Crystal & Case & Functional & Remark & Result \\
\hline
otherwise H-passivated Si(001)-2×1 surface & reaction CH3* + H* → CH4(g) (recombinative desorption) at the two atoms of one dimer (Si-CH3 and Ge-H), surface cell area 2.36 nm² & ωB97M-V//r²SCAN+rVV10 & r2SCAN+rVV10 missed its lab check on barriers; a higher saddle may lie on the way; other bonds change too; the surface rearranged as it relaxed & activation energy 2.86 eV; backward barrier from the adsorbed products 1.31 eV \\
4H-SiC(0001), with one OH on each top Si atom & etch step (*C)3Si(OH) + HF(g) → (*C)3SiF + H2O(g) (HF replacing OH), 0.98 nm² cell & RPBE//r²SCAN+rVV10 & r2SCAN+rVV10 missed its lab check on barriers; on the hexagonally stacked one of this polytype's two terraces & forward barrier from the adsorbed state 1.98 eV; E$_{TS}$ (relative to separated reactants) 1.79 eV; backward barrier from the surface-bound products 2.18 eV \\
organosilicate glass (SiCOH) with one methyl group to each Si (modelled as Si22C22O33H66) & reaction Si-O + H2 → Si-H + H-O of one molecule with one Si-O bond, at the bond with the lowest transition state found & r²SCAN+rVV10 & barely checked against measurements; the glass is a bond-switching model; probably about 0.2 eV too low, to judge by coupled cluster on molecules & activation energy relative to the molecule's lowest-energy state next to the bond 2.55 eV \\
hydroxylated α-Al$_2$O$_3$(0001) with 15.3 bridging OH/nm² & reaction O-H* + O-MoF5* → (O)2MoF4* + HF (later ligand exchange; following O-H* + MoF6 → O-MoF5* + HF; the grafted Mo is bonded to one O of the surface), surface cell area 1.37 nm² & RPBE//r²SCAN+rVV10 & r2SCAN+rVV10 missed its lab check on barriers; a higher saddle may lie on the way; a lower path may exist & activation energy 1.79 eV; backward barrier from the adsorbed products 1.07 eV \\
bare GaP(110) & reaction PH3(g) → PH2* + H* (dissociative adsorption; PH2 goes to the Ga atom and H to the P atom) at two bonded surface atoms (bare Ga and bare P), 1.25 nm² surface cell & HSE06-D3(BJ)//r²SCAN+rVV10 & r2SCAN+rVV10 missed its lab check on barriers & forward barrier from the adsorbed state 1.31 eV; energy of the transition state with respect to the infinitely separated reactants 0.31 eV; energy barrier in the reverse direction 1.31 eV \\
α-quartz SiO2(0001) with 9.7 geminal silanols per nm² & etch step (*O)2Si(OH)2 + HF(g) + HF(g) → (*O)SiF(OH)2 + *OH + HF(g) (HF breaking the Si-O back bond, with a second HF as the proton's relay), 1.44 nm² cell & rev-vdW-DF2//r²SCAN+rVV10 & r2SCAN+rVV10 missed its lab check on barriers; a higher saddle may lie on the way; a lower path may exist; the saddle covers only a later part of the step & activation energy E$_a$, referenced to the adsorbed state 1.80 eV; E$_{TS}$ relative to the separated reactants 0.70 eV \\
silicon (100) surface, 2×1 dimer reconstruction, with one hydrogen atom on each dimer atom & reaction PH2(tBu) → PH(tBu)* + H* (opening one of the surface's Si-Si bonds; PH2(tBu) = (tert-butyl)phosphine), 1.18 nm² surface unit cell & HSE06-D3(BJ)//r²SCAN+rVV10 & r2SCAN+rVV10 missed its lab check on barriers & activation energy E$_a$ referenced to the adsorbed state 1.06 eV; apparent activation energy relative to the separated reactants 0.61 eV \\
clean Mo(110) & reaction MoO2Cl2 → MoO2Cl2* (between the inhibitors) at a full inhibitor layer of ethanethiol (bound by EtSH → C2H5S* + ½ H2; 5.9 per nm²), less one molecule per cell,, 1.54 nm² surface unit cell & rev-vdW-DF2//r²SCAN+rVV10 & not checked against measurements; the adsorbed precursor is ionized, so this holds only at about one per cell; the top may be a constrained point on the way into the layer & activation energy E$_a$ referenced to the adsorbed state 0.07 eV \\
TiN(111), with a full layer of NH in the places of the next N & reaction N-H* + N-TiCl3* → (N)2TiCl2* + HCl (later ligand exchange; following N-H* + TiCl4 → N-TiCl3* + HCl; the grafted Ti is bonded to one N and two NH of the surface), surface cell area 0.93 nm² & r²SCAN+rVV10 & this method missed its lab check on barriers & reaction barrier starting from an intermediate, E$_{act}$ 0.63 eV; reverse reaction barrier measured from an intermediate 0.43 eV; effective energy barrier including the desorption step (largest climb from any state to any later state) 0.99 eV \\
bare Ge(001)-2×1 surface & reaction C2H2(g) → C2H2* (addition to dangling bonds; one C atom bonds to each site) at the two atoms of one dimer (bare Ge and bare Ge), surface cell area 2.56 nm² & HSE06-D3(BJ)//r²SCAN+rVV10 & r2SCAN+rVV10 missed its lab check on barriers & E$_a$ (relative to the adsorbed state) 0.30 eV; TS energy vs. separated reactants -0.25 eV; reverse barrier height E$_b$,rev 1.80 eV \\
a-Si$_3$N$_4$ with an areal density of 4.3 per nm² for NH$_2$ and 4.3 per nm² for NH & reaction NH2* + ethanedithiol → C2H5S2* + NH3 (ethanedithiol = 1,2-ethanedithiol), 1.16 nm² surface unit cell & optB88-vdW//r²SCAN+rVV10 & r2SCAN+rVV10 missed its lab check on barriers; a higher saddle may lie on the way; its edge-sharing tetrahedra may be unusually reactive; one patch of a glass that a learned potential made; the saddle covers only part of the step; the slab has a lower form & activation energy E$_a$ referenced to the adsorbed state 0.91 eV; apparent activation energy relative to the separated reactants 0.02 eV \\
clean Cu(111) & reaction MeSH → SMe* + H* (by S-H scission; MeSH = methanethiol), 0.88 nm² surface unit cell & r²SCAN+rVV10 & this method missed its lab check on barriers & activation energy E$_a$ referenced to the adsorbed state 0.41 eV; apparent activation energy relative to the separated reactants -0.46 eV \\
Ta(110) with a terrace Cl coverage of 3.3 nm⁻² & etch step *TaCl + *Cl → TaCl2(g) (the Ta is an adatom, and takes Cl from the terrace), surface unit cell of 1.23 nm² & RPBE//r²SCAN+rVV10 & not checked against measurements & activation energy 0.27 eV; backward barrier from the adsorbed product state 0.56 eV \\
Co native oxide surface model: wurtzite CoO(0001), 5.7 OH/nm², all bridging & reaction O-H* + SiMe3(NMe2) → O-SiMe3* + HNMe2 (SiMe3(NMe2) = (dimethylamino)trimethylsilane), 1.40 nm² surface unit cell & rev-vdW-DF2//r²SCAN+rVV10 & r2SCAN+rVV10 missed its lab check on barriers; a lower path may exist; the saddle may be that of another motion; this method nearly closes the oxide's gap & activation energy E$_a$ referenced to the adsorbed state 0.74 eV; apparent activation energy relative to the separated reactants 0.06 eV \\
clean GaAs(001)-β2(2×4) & reaction 2 P (top layer) → P2(g) + a dimer vacancy (desorption of a group V dimer) at the two atoms of one dimer (bare P and bare P), the dimer is a top one, 2.55 nm² cell & HSE06-D3(BJ)//r²SCAN+rVV10 & not checked against measurements; a lower path may exist; no saddle was found & activation energy 3.52 eV \\
amorphous Ta2O5 with 4.7 OH per nm² & reaction O-H* + hexyne → O-(hexyne·H)* (hexyne = 3-hexyne), 1.27 nm² cell & rev-vdW-DF2//r²SCAN+rVV10 & r2SCAN+rVV10 missed its lab check on barriers; a lower path may exist; one patch of a glass that a learned potential made; the saddle may be that of another motion; the slab has a lower form & activation energy E$_a$ referenced to the adsorbed state 1.44 eV; apparent activation energy relative to the separated reactants 0.56 eV \\
Rh(111) with a terrace Br coverage of 1.0 nm⁻² & etch step *Rh + *Br → RhBr(g) (the Rh is an adatom, and takes Br from the terrace), surface unit cell of 0.99 nm² & RPBE//r²SCAN+rVV10 & not checked against measurements; its electronic state is in doubt; r2SCAN+rVV10's magnetism here may be an artefact & energy barrier from the start of the reaction path 0.13 eV; backward barrier from the adsorbed product state 0.22 eV \\
a-WO$_3$ surface (4.1 OH nm⁻²) representing the native oxide of tungsten & reaction O-H* + MoOCl4 → O-MoCl4(OH)*, 1.46 nm² surface unit cell & rev-vdW-DF2//r²SCAN+rVV10 & r2SCAN+rVV10 missed its lab check on barriers; one patch of a glass that a learned potential made; other bonds change too; the saddle may be that of another motion & activation energy E$_a$ referenced to the adsorbed state 0.89 eV; apparent activation energy relative to the separated reactants 0.09 eV \\
(10-10) surface of AlN with one NH$_2$ group on each outermost aluminum atom and one hydrogen atom on each outermost nitrogen atom & reaction N-AlEt2* + H → N-AlEt(CH2CH2)* + H2 (hydrogen abstraction by a radical; following N-H* + AlEt3 → N-AlEt2* + C2H6; the grafted Al is bonded to one N and one NH2 of the surface), 0.93 nm² surface cell & r²SCAN+rVV10 & not checked against measurements & forward barrier from the adsorbed state 0.03 eV; energy of the transition state with respect to the infinitely separated reactants -0.02 eV; backward activation energy from the adsorbed product complex 0.57 eV; overall E$_a$ (max. rise from any state to a later state, incl. desorption) 0.07 eV \\
amorphous HfO$_2$ film surface with an areal OH density of 6.7/nm² & reaction O-H* + Hf(OtBu)4 → O-Hf(OtBu)3* + tBuOH (Hf(OtBu)4 = tetrakis(tert-butoxo)hafnium), 2.39 nm² surface unit cell & ωB97M-V//r²SCAN+rVV10 & r2SCAN+rVV10 missed its lab check on barriers; one patch of a glass that a learned potential made & activation energy E$_a$ referenced to the adsorbed state 0.58 eV; apparent activation energy relative to the separated reactants -2.12 eV \\
hydroxylated monoclinic ZrO$_2$(-111) facet bearing 4.5 bridging OH groups per square nanometer & reaction Hacac → acac* + H* (by O-H scission; Hacac = acetylacetone (enol)), 1.33 nm² surface unit cell & rev-vdW-DF2//r²SCAN+rVV10 & r2SCAN+rVV10 missed its lab check on barriers; a lower path may exist & activation energy E$_a$ referenced to the adsorbed state 0.15 eV; apparent activation energy relative to the separated reactants -0.87 eV \\
clean W(110) & reaction Ti(NMe2)4 → Ti(NMe2)3* + NMe2* (dissociative adsorption), surface cell area 1.13 nm² & rev-vdW-DF2//r²SCAN+rVV10 & r2SCAN+rVV10 missed its lab check on barriers & E$_a$ (relative to the adsorbed state) 0.53 eV; TS energy vs. separated reactants -2.76 eV; reverse barrier height E$_b$,rev 0.21 eV \\
hydroxylated (0001) surface of wurtzite-type ZnO, bearing 5.6 bridging OH groups per square nanometre & reaction O-H* + SiH2Cl2 → O-SiH2Cl* + HCl (first ligand exchange), surface cell area 1.08 nm² & ωB97M-V//r²SCAN+rVV10 & r2SCAN+rVV10 missed its lab check on barriers; a more strongly bound state lies off this path; the polar slab has an unscreened field; the products lie above the transition state; the saddle covers only part of the step & E$_a$ (relative to the adsorbed state) 0.41 eV \\
amorphous TiO$_2$ surface of 4.1 OH/nm² carrying the O-MoCl$_4$* product of the MoCl$_5$ step O-H* + MoCl$_5$ → O-MoCl$_4$* + HCl & reaction MoCl4* + H2 → MoHCl3* + HCl, 1.46 nm² surface unit cell & rev-vdW-DF2//r²SCAN+rVV10 & not checked against measurements; one patch of a glass that a learned potential made & activation energy E$_a$ referenced to the adsorbed state 1.24 eV; apparent activation energy relative to the separated reactants 1.16 eV; ΔE$_{rxn}$ (separated reactants → adsorbed products) 1.04 eV; energy of the separated products relative to the separated reactants 1.54 eV; overall reaction energy, separated reactants to separated products (annealed surface) 1.06 eV; ΔE$_{des}$ (gaseous product) 0.50 eV \\
Ru(0001) with O adatoms occupying one in four hcp hollows in a (2×2) array & reaction WF6 → WF5* + F* (dissociative adsorption), surface cell area 1.01 nm² & r²SCAN+rVV10 & this method missed its lab check on barriers; the saddle covers only part of the step & reaction barrier starting from an intermediate, E$_{act}$ 0.29 eV; TS energy vs. separated reactants -0.95 eV; reverse barrier height E$_b$,rev 0.07 eV; energetic span of the reaction path (largest rise from any state to a later one) 0.29 eV \\
(0001) surface of GaN, hydrogen-terminated away from the reaction site & reaction SiH2(g) + NH2* → NH(SiH3)* (insertion in a surface bond) at a surface Ga atom, 3/4 ML H, with an H-terminated Ga neighbour, 1.05 nm² supercell & rev-vdW-DF2//r²SCAN+rVV10 & not checked against measurements; a higher saddle may lie on the way; the surface rearranged as it relaxed & E$_a$ (relative to the adsorbed state) 3.10 eV; reverse barrier height E$_b$,rev 2.45 eV \\
H-covered, 2×2-reconstructed InP(001) surface & reaction GaCH3(g) + H* → GaH(CH3)* (insertion in a surface bond) at a surface P atom, one hydrogen atom per dimer, 1.39 nm² surface cell & RPBE//r²SCAN+rVV10 & not checked against measurements & E$_a$ (relative to the adsorbed state) 0.36 eV; TS energy vs. separated reactants 0.33 eV; reverse barrier height E$_b$,rev 1.20 eV \\
otherwise H-passivated GaN(0001) slab in which one Sc replaces the nearest like top-layer atom not bonded to the reactive site & reaction NH2* + H* → NH3(g) (recombinative desorption) at two neighbouring top atoms (Ga-NH2 and Ga-H), H adatoms at 0.75 per surface atom, 1.05 nm² cell & HSE06-D3(BJ)//r²SCAN+rVV10 & r2SCAN+rVV10 missed its lab check on barriers; the surface rearranged as it relaxed & activation energy 2.38 eV; backward barrier from the adsorbed products 0.34 eV; effective energy barrier including the desorption step (largest climb from any state to any later state) 3.07 eV \\
clean Ir(111) & reaction MoOCl4 → MoOCl3* + Cl*, 1.02 nm² surface unit cell & rev-vdW-DF2//r²SCAN+rVV10 & r2SCAN+rVV10 missed its lab check on barriers; a lower, reacted state exists; other bonds change too; the adsorbed molecule has a nearly broken bond & activation energy E$_a$ referenced to the adsorbed state 0.18 eV \\
fivefold site of GaF$_3$(01-12) & ligand transfer F* + BCl3 → Cl* + BFCl2, which hands Cl to a top Ga atom (originally bonded to 5 F), surface unit cell of 2.01 nm² & rev-vdW-DF2//r²SCAN+rVV10 & r2SCAN+rVV10 missed its lab check on barriers; a lower path may exist; the saddle may be that of another motion & activation energy E$_a$, referenced to the adsorbed state 0.13 eV; E$_{TS}$ relative to the separated reactants -0.72 eV; backward barrier from the adsorbed product state 0.06 eV \\
clean bixbyite Y$_2$O$_3$(111) & ligand transfer O* + Hacac → O-H* + acac*, which hands acac to a top Y atom (originally bonded to 5 O), surface unit cell of 1.94 nm² & RPBE//r²SCAN+rVV10 & not checked against measurements; a lower path may exist & activation energy E$_a$, referenced to the adsorbed state 0.09 eV; E$_{TS}$ relative to the separated reactants 0.01 eV; transition-state energy relative to the final state, E$_{TS}$ − E$_{FS}$ 1.02 eV \\